DFT results

When AlSc2 [No. 139] is calculated with r2SCAN, the EFG tensor eigenvalue V_zz for Sc is -0.97 ×10²¹ V/m², the EFG asymmetry parameter η at the Sc site is 0.00, the magnitude of the Sc quadrupole coupling constant is 5.16 MHz, the maximum scandium nuclear quadrupole resonance (NQR) frequency is 1.11 MHz, the EFG tensor eigenvalue V_zz for Al is -2.07 ×10²¹ V/m² and the EFG asymmetry parameter η at the Al site is 0.00.